First-principles data

When TaIrSi (F-43m) (compare: structure) is calculated with PBE against the same structure, the energy in PBE above the lower structure in its try's report is 87 meV per atom.
We ran PBE against the same structure on sodium niobate (NaNbO3) (Pm-3m) (compare: structure) and found that its energy in PBE above the lower structure in its try's report is 26 meV per atom.